monoclinic SrPtAs₂O₈ (C2/m, monoclinic) by GW (G0W0@r2SCAN) => calculated Eg^dir 4.005 eV
rhombohedral ordered In₀.₇₅Ga₀.₂₅Se (R3m, rhombohedral), under biaxial strain of +1.5% in the (0001) plane by HISS => calculated Eg^dir 1.124 eV
rhombohedral SnZnTe₂ (R3m, rhombohedral) by HSE => calculated Eg^dir 0.637 eV, directionally averaged hole effective mass (harmonic mean) 0.213 m_e
rhombohedral potassium niobate (R3m, rhombohedral), under biaxial strain of +1% in the (10-10) plane by GLLB-SC => calculated Eg^dir 5.175 eV
monoclinic ordered PbCdSe₁.₅Te₀.₅ (Pm, monoclinic) by HSE => calculated Eg^dir 1.954 eV
Sn3Pb3S2Se4 (C2), +1% biaxial strain in the (010) plane, other dimensions held by r²SCAN => calculated Eg^dir 0.212 eV
monoclinic ordered In₀.₇₅Ga₀.₂₅P₀.₇₅As₀.₂₅ (Cm, monoclinic), under biaxial strain of -1.2% in the (001) plane by DSH => calculated Eg^dir 1.226 eV
monoclinic HfPbGe₂O₈ (C2/m, monoclinic) by HSE => calculated Eg^dir 2.680 eV